crystal & symmetry & system & functional & remark & result & measured \\
\hline
Mn$_3$CoNi$_4$ & No. 139 & at the lattice parameters of Mn$_3$PtNi$_4$ & r2SCAN & - & calculated energy gap 0.00 eV & - \\
ordered Ga$_{3.5}$Al$_{0.5}$NSb$_3$ & No. 160 & - & PET-MAD-S 1.6 (machine-learned potential) & - & ΔE$_f$ 0.00 eV per atom & - \\
Ga$_2$Ge$_3$S$_3$Te$_3$ & No. 160 & - & rVV10 & - & ΔE$_f$ -0.26 eV per atom & - \\
Li2MnCl4 & I-4 & - & GW (G0W0@HSE06) & - & calculated energy gap 7.31 eV & - \\
Pb$_2$Hg$_2$ZnSe$_5$ & No. 119 & at the lattice parameters of Cd$_2$Hg$_2$ZnSe$_5$ & HSE06 & - & calculated direct band gap 1.320 eV & - \\
alpha-cristobalite GeO$_2$ & No. 92 & - & PBEsol & - & calculated energy gap 3.39 eV & GeO2 (rutile, P42/mnm): band gap = 4.6 eV \\
RuIrNi$_3$Al$_5$ & No. 99 & - & r2SCAN & - & density 8.078 g/cm^3; mean nearest-neighbour distance 2.515 Å; cell parameter a 2.942 Å; lattice parameter c 14.35 Å; average Ir-site bond length (14 nearest neighbors) 2.744 Å & - \\
ordered AlP$_{0.5}$As$_{0.5}$ & No. 166 & - & PBEsol & without LO-TO splitting & highest phonon wavenumber at q = 0 (without LO–TO splitting) 416 1/cm & - \\
ordered Sn$_{0.1}$Ge$_{0.1}$Si$_{0.8}$ & No. 44 & uniaxial strain ε = +1% along [001] & SCAN+rVV10 & - & elastic strain energy 0.820 meV atom⁻¹; axial stress under uniaxial loading (tensile positive) 1.229 GPa & - \\
MnCrAl$_6$ & No. 123 & - & PBEsol & - & net spin moment 0.36 μ_B/atom & - \\
W2S3Se & Cm & -1.2% biaxial strain in the (100) plane & rev-vdW-DF2 & - & directionally averaged hole effective mass (harmonic mean) 0.815 m_e; elastic strain energy 4.801 meV atom⁻¹; average in-plane stress (σ$_{xx}$ + σ$_{yy}$)/2 (tensile > 0) -3.378 GPa & - \\
Ni2Al3 & P-3m1 & on the lattice of Rh2Al3 & TM & - & density of electronic states g(E) within roughly 0.2 eV on either side of the Fermi level 0.290 states/eV per atom & - \\
C$_{10}$H$_{12}$P$_2$ & No. 2 & - & optB86b-vdW & doubtful: it includes the strain energy of another functional's geometry & ΔE$_f$ 0.01 eV per atom & - \\
Hf2Zr2Se7Te & Pm & -0.75% uniaxial strain along [100] & rev-vdW-DF2 & - & volume 25.6 Å³ per atom & - \\
AsNi$_2$GaO$_6$ & No. 146 & - & r2SCAN & - & compression modulus 209 GPa & - \\
ordered TiPtSe$_{3.5}$Te$_{0.5}$ & No. 156 & - & MS0 & doubtful: it includes the strain energy of another functional's geometry & ΔE$_f$ -0.76 eV per atom & - \\
Zr12In2SnBi & Fm-3 & - & PET-MAD-S 1.6 (machine-learned potential) & - & lowest zone-centre optic mode frequency (negative when imaginary) 84.72 1/cm & - \\
TlSrF3 & Pm-3m & - & PBEsol & - & median photon energy of the optical transitions 7.801 eV & - \\
CaSr$_3$Pd & No. 107 & - & HSE06 & - & volume 44.6 Å³ per atom & - \\
TiFe$_2$Al & No. 123 & (100) biaxial strain, ε = -0.75% & vdW-DF2 & - & density of electronic states g(E) within roughly 0.2 eV on either side of the Fermi level 1.253 states/eV per atom; average v$_F$ 1.880 10⁵ m/s; spin polarization P close to the Fermi level -26.33 %; maximum spin magnetic moment on a single atom 0.181 Bohr magnetons; elastic strain energy 1.658 meV atom⁻¹; average in-plane stress (σ$_{xx}$ + σ$_{yy}$)/2 (tensile > 0) -2.490 GPa & - \\
Mn$_4$FeRu$_3$Ni$_4$Sn$_4$ & No. 215 & - & MACE-MPA-0 (machine-learned potential) & - & lowest zone-centre optic mode frequency (negative when imaginary) 67.98 1/cm & - \\
BaMoAsO$_6$ & No. 149 & - & PBEsol & doubtful & volume 14.4 Å³ per atom & - \\
AgNiI$_4$ & No. 5 & - & PET-OMat-S (machine-learned potential) & doubtful & shear modulus (VRH average) 3.70 GPa; polycrystalline Young's modulus (Hill) 9.20 GPa; highest Γ-point phonon frequency of the simulation cell 217.8 1/cm; VRH Poisson's ratio 0.244; polycrystalline longitudinal elastic wave velocity v$_l$ 1.524 km s⁻¹; polycrystalline transverse sound velocity 0.886 km s⁻¹ & - \\
Mn$_2$Fe$_5$Pd & No. 99 & - & MACE-MPA-0 (machine-learned potential) & - & lowest zone-centre optic mode frequency (negative when imaginary) 84.42 1/cm & - \\